DFT results

Sr5(PO4)3F (space group P63/m), (10-10) surface, ending in Sr over O, from the bulk band edges
functional: DFT (r2SCAN)
electron affinity χ: -0.01 eV

Sr3AlAs3 (space group Cmce), Co on Al's site
functional: r2SCAN+rVV10 with HSE06 band edges
unpaired electron number in the q = 0 state: 4
unpaired electron number in the q = -1 state: 3

lithium terbium selenide LiTbSe2 (space group R-3m), Br replacing Se, in the growth regime where the defect forms most readily
functional: r2SCAN with HSE06 band edges
remark: further charges may be stable
formation energy E_f of the defect with charge +1 for a Fermi level at the top of the valence band: -1.66 eV
formation energy E_f of the defect with charge 0 for a Fermi level at the top of the valence band: 0.63 eV

C2H9BKN (space group P21/c), S on N's site
functional: r2SCAN+rVV10 with HSE06 band edges
ZPL for capture of a valence-band hole (initial charge state 0): 2.56 eV
structural relaxation energy after a defect of charge 0 captures a hole: 3.09 eV